Simulation summary

rupture of the Si–O bond of Si(OH)3-OSi(OH)3 (a molecular model of SiO2) by H2PO4⁻-assisted water attack in aqueous medium, explicit solvation by 3 further H2O, 1 mol dm⁻³ etchant, associative mechanism as an alternative to the lowest route found / PBE0-D3(BJ)/SMD//B3LYP-D4 (remark: this method missed its lab check) / ΔG‡ at 25 °C (maximum rise in G from the reactants or any prior minimum) 71.3 kJ mol⁻¹
aqueous cleavage of the Ta-N bond of TaO(OH)2-NHTaO(OH)2 (a cluster model of the oxidised surface of a nitride of Ta) by HO2⁻ (keeping its O-O bond), 3 additional explicit H₂O, etchant at 1 mol L⁻¹, path starting with binding of the new group at the metal center / ωB97M-V/SMD//B3LYP-D4 (remark: this method missed its lab check; a lower path may exist; the metal has fewer neighbors than in many solids, so may react far more easily than its film; the metal may hold too few waters; ωB97M-V's barriers on metals are below measured ones; forms with a further bridge, which can be much lower, were left out) / Gibbs free energy of activation ΔG‡ at 25 °C for the greatest climb from the reactants or any previously reached minimum (whether or not on the path) 54.7 kJ mol⁻¹ / log10 of the per-bond transition state theory rate in s⁻¹ at 25 °C in 1 M etchant 3.2
rupture of the Y–O linkage of Y(OH)2(H2O)–OSi(OH)3 (a molecular model of yttrium silicate) on reaction with HF in water, 3 additional explicit H₂O, etchant at 1 mol L⁻¹, path starting with binding of the new group at the metal center / LC-ωPBE-D3(BJ)/SMD//B3LYP-D4 (remark: this method missed its lab check; the metal has fewer neighbors than in many solids, so may react far more easily than its film; the metal may hold too few waters; ωB97M-V's barriers on metals are below measured ones; forms with a further bridge, which can be much lower, were left out) / ΔG‡ at 25 °C (maximum rise in G from the reactants or any prior minimum) 42.9 kJ mol⁻¹ / log10 of the per-bond transition state theory rate in s⁻¹ at 25 °C in 1 M etchant 5.3
aqueous oxidation of the Si-Si bond of SiH2(OH)-SiH2PH2 (a cluster model of phosphorus-doped silicon) by H2O2, 1 M etchant, +3 explicit H2O, multi-step oxidation / LC-ωPBE-D3(BJ)/SMD//B3LYP-D4 (remark: this method missed its lab check) / ΔG‡ at 25 °C (maximum rise in G from the reactants or any prior minimum) 111.6 kJ mol⁻¹ / log10 of the per-bond transition state theory rate in s⁻¹ at 25 °C in 1 M etchant -6.8
oxidation of the Si–Ge bond in the SiGe cluster model Si(GeH3)2F-GeH3 by HO2⁻ in water, 1 M etchant, +3 explicit H2O, multi-step oxidation / ωB97M-V/C-PCM//B3LYP-D4 (remark: this method missed its lab check; rough, as its top isn't a saddle; ωB97M-V's barriers for Ge and SiGe are far above those from measured etch rates) / Gibbs free energy of activation ΔG‡ at 25 °C for the greatest climb from the reactants or any previously reached minimum (whether or not on the path) 59.1 kJ mol⁻¹ / log10 of the per-bond transition state theory rate in s⁻¹ at 25 °C in 1 M etchant 2.4
HBr attack on an In(OH)2(H2O)-PH2 cluster representing InP with In–P bond rupture in aqueous medium, route starting with metal binding of the new group, in 1 M pre-associated etchant with 3 extra explicit solvent waters / DLPNO-CCSD(T)/CBS//B3LYP-D4 plus ωB97M-V/SMD solvation (remark: this method missed its lab check; a lower path may exist; the metal has fewer neighbors than in many solids, so may react far more easily than its film; the metal may hold too few waters; ωB97M-V's barriers on metals are below measured ones) / ΔG‡ at 25 °C (maximum rise in G from the reactants or any prior minimum) 124.7 kJ mol⁻¹ / log10 of the per-bond transition state theory rate in s⁻¹ at 25 °C with 1 M preformed etchant complex -9.1
Si–C acid hydrolysis by H3O⁺(aq) in SiC or SiCO modeled as a Si(OH)3-C(SiH3)3 cluster, 1 M etchant, 3 more waters treated explicitly, direct channel with no intermediate adduct, distinct from the lowest-lying path found / PBE0-D3(BJ)/SMD//B3LYP-D4 (remark: this method missed its lab check; probably too high, as the hydronium must stay beside the bond) / ΔG‡ at 25 °C (maximum rise in G from the reactants or any prior minimum) 172.9 kJ mol⁻¹
HF attack on a Ga(OH)2(H2O)-PH2 cluster representing GaP with Ga–P bond rupture in aqueous medium, 2 additional explicit H₂O, etchant at 1 mol L⁻¹, path starting with binding of the new group at the metal center / ωB97M-V/C-PCM//B3LYP-D4 (remark: this method missed its lab check; the metal has fewer neighbors than in many solids, so may react far more easily than its film; the metal may hold too few waters; ωB97M-V's barriers on metals are below measured ones) / ΔG‡ at 25 °C (maximum rise in G from the reactants or any prior minimum) 67.9 kJ mol⁻¹ / log10 of the per-bond transition state theory rate in s⁻¹ at 25 °C in 1 M etchant 0.9
Ti–O bond-breaking reaction of Ti(OH)3-OTi(OH)3 (TiO2 cluster model) in water with NH2OH as the O-nucleophile, 1 M etchant, +3 explicit H2O, direct reaction, no adduct formed / ωB97M-V/C-PCM//B3LYP-D4 (remark: this method missed its lab check; rough, as its top isn't a saddle; a lower path may exist; the metal has fewer neighbors than in many solids, so may react far more easily than its film; the metal may hold too few waters; ωB97M-V's barriers on metals are below measured ones; forms with a further bridge, which can be much lower, were left out) / Gibbs free energy of activation ΔG‡ at 25 °C for the greatest climb from the reactants or any previously reached minimum (whether or not on the path) 48.0 kJ mol⁻¹ / log10 of the per-bond transition state theory rate in s⁻¹ at 25 °C in 1 M etchant 4.4
the aqueous cleavage of the Si-N bond of Si(OH)3-N(SiH3)2 (a cluster model of silicon nitride) by H2SO4, 3 further explicit waters, etchant at 1 mol/L, its parts already together, associative path / ωB97M-V/SMD//B3LYP-D4 (remark: this method missed its lab check; ωB97M-V's Si-N barriers are far below those from measured etch rates) / ΔG‡ at 25 °C (maximum rise in G from the reactants or any prior minimum) 41.8 kJ mol⁻¹ / log10 of the per-bond transition state theory rate in s⁻¹ at 25 °C with 1 M preformed etchant complex 5.5
the aqueous cleavage of the In-O bond of In(OH)2(H2O)-OIn(OH)2(H2O) (a cluster model of In2O3) by H2O2 (keeping its O-O bond), 3 further explicit waters, etchant at 1 mol/L, a path on which the metal first binds the new group / ωB97M-V/SMD//B3LYP-D4 (remark: this method missed its lab check; the metal has fewer neighbors than in many solids, so may react far more easily than its film; the metal may hold too few waters; ωB97M-V's barriers on metals are below measured ones; forms with a further bridge, which can be much lower, were left out) / ΔG‡ at 25 °C (maximum rise in G from the reactants or any prior minimum) 43.6 kJ mol⁻¹ / log10 of the per-bond transition state theory rate in s⁻¹ at 25 °C in 1 M etchant 5.2
Si–O bond cleavage in Si(OSiH3)3-OSiH3 (a cluster model of SiO2) by OH⁻ in aqueous solution, extra explicit waters: 3, etchant: 1 M, mechanism: associative / ωB97M-V/SMD//B3LYP-D4 (remark: this method missed its lab check) / ΔG‡ at 25 °C (maximum rise in G from the reactants or any prior minimum) 54.2 kJ mol⁻¹ / log10 of the per-bond transition state theory rate in s⁻¹ at 25 °C in 1 M etchant 3.3 / log10 of the dilute-limit bimolecular TST rate constant per bond in M⁻¹ s⁻¹ at 25 °C 3.3